Calculated properties

Formula, Case, Method, Remark, "Br-Cu ICOHP (avg.), added Br attached to 1 Cu [eV]", "ICOBI bond index of the Br–Cu bonds, averaged over added Br with Cu coordination number 1"
surface formed by adsorbing HBr on bare Cu2O(111) at an areal density of 4.8 nm⁻², A = 1.24 nm² per surface cell, r2SCAN+rVV10, "a rebuilt layer, which a real surface needn't reach; from a provisional projection", -3.04, 0.51